DFT results

RPBE//rev-vdW-DF2 predicts that the reaction Rh(acac)(cod)* → Rh(cod)* + acac* on Rh(211) precovered with 7.9 NH per nm² (1.78 nm² cell, acac: acetylacetonate, cod: 1,5-cyclooctadiene) (remark: any barrier to entering the layer is left out) has a TS energy vs. gas-phase reactant of 1.81 eV.
optB88-vdW//rev-vdW-DF2 predicts that the formation of OH* and H* from H2O* on the Ru(0001) slab with Cp preadsorbed at a surface density of 1.9 nm⁻² (in-plane cell area 1.59 nm²) (remark: the same calculation in rev-vdW-DF2 missed its lab check on clean surfaces' barriers; any barrier to entering the layer is left out) has a TS energy vs. gas-phase reactant of 0.15 eV.